Computed values

With r²SCAN+U, we obtain for Sr₂CoO₂(BO₃) (P1) a density of 4.98 g/cm³.
Calculations on CaSiO₂(OH)₂ (Fdd2) with r²SCAN+rVV10 yield a mean atomic volume of 9.7 Å^3/atom.
With DFT (r2SCAN), we obtain for BaMgAsH (Pmn2₁) a density of 4.42 g/cm³ and a cohesive energy Ec of 3.23 eV atom⁻¹.
With DFT (PBE), we obtain for intermetallic CrCoNiGa (F4̄3m) a density of 8.23 g/cm³, an energy relative to competing phases of 89 meV/atom, a cohesive energy Ec of 4.24 eV atom⁻¹ and an electronic density of states at the Fermi level N(EF) of 0.57 per eV per atom.
Calculations on PtAlSi (platinum aluminum silicide) (F4̄3m) with DFT (r2SCAN) yield an E_f of -0.80 eV atom⁻¹.
With DFT (r2SCAN), we obtain for Sc3OsAl5 (P-62m) an E_f of -0.53 eV atom⁻¹.
With r²SCAN+rVV10, we obtain for RbCu₂As₄ (rubidium copper arsenide) (Cmce) a mean atomic volume of 22.2 Å^3/atom.
Calculations on W₂MnB₂ (tungsten manganese boride) (Cmmm) with DFT (r2SCAN) yield an E_f of -0.35 eV atom⁻¹.
With vdW-DF-cx, we obtain for Bi₂ScS₄Br (C2/m) a net spin moment of 0.00 μB per atom.
With hybrid DFT (HSE06), we obtain for Na₃Sn₂NbN₄ (sodium tin niobium nitride) (P3̄m1) a calculated smallest valence-to-conduction band separation at the same k-point of 1.92 eV.
Calculations on BCN (Cmc21) with r²SCANh yield a net spin moment of 0.00 μB per atom.
Calculations on La2HfSe5 (Pnma) with r²SCAN+rVV10 yield an E_f of -2.08 eV atom⁻¹.